Computed values

Compound; Symmetry; System; Functional; Result
Tc₅Ge₂As₅(001); P4̄n2; -; DFT (r2SCAN); adsorption energy of whole H2O in r2SCAN -0.70 eV
Sr₃SnO; R3̄m; -; r²SCAN+rVV10; net magnetic moment 0.00 μB per atom
HfTaN₃; Ibca; -; DFT (r2SCAN); volume 12.1 Å³ per atom
Tl₂CaO₂; R3̄m; -; rev-vdW-DF2; net magnetic moment 0.00 μB per atom
Hf3V2Si3; P63/mcm; (10-12) surface; DFT (r2SCAN); work function 4.09 eV
Ti₂In₂N; P3̄m1; -; DFT (r2SCAN); "density 6.96 g/cm³; cohesive energy 4.63 eV/atom; states at Fermi level 0.896 per eV per atom"
WAs₂O₇; C2; -; r²SCAN+U; formation energy -1.62 eV per atom
YBiAl₂O₆; P2₁/m; -; hybrid DFT (HSE06); computed band gap 4.72 eV